Computed values

Compound; Case; Theory; Remark; NQCC C_Q for ¹⁷O [MHz]
glassy InGaZnO₄; "O atom (bonded to 2 In and 1 Ga; 3.86 Å from the defect) at interstitial H (charge +1; as a hydroxyl; nearest metals In at 2.6 Å, In at 2.7 Å, Ga at 3.0 Å, Ga at 3.0 Å and Zn at 3.4 Å)"; HSE06 on r²SCAN geometries; "such values missed their lab check; a learned potential made the glass"; 5.68